Computed values

Task: estimate the r2SCAN result for an O atom (bonded to 1 Ga and 3 Zn; 3.07 Å from the defect) at an O vacancy holding two H (charge +2; as one H on metal and a hydroxyl; the missing O was bonded to 2 In and 2 Zn; nearest metals Zn at 1.9 Å, Zn at 2.0 Å, In at 2.3 Å, In at 2.7 Å and Ga at 3.5 Å) in a-InGaZnO4 (low density, 5.24 g/cc) (remark: not checked against measurements; a learned potential made the glass; without the cell's charged background, about 0.2 eV higher per unit of positive charge; with the core hole its sign may differ).
Answer: initial-state oxygen 1s core-electron binding energy minus its mean value in the film without defects 0.19 eV and initial-state contribution to the O 1s binding energy shift, referenced to the same atom with no defect present 0.18 eV